Computed values

Formula, Symmetry, Method, Volume [A^3/atom]
Ag12Ga6Al, R-3, r2SCAN meta-GGA, 16.9
KLiMoCl₆, #9, r²SCAN+U+rVV10, 26.5
AgCrHfS₄, #8, r2SCAN meta-GGA, 20.3
Ag₂SnSiS₄, #31, r2SCAN meta-GGA, 22.8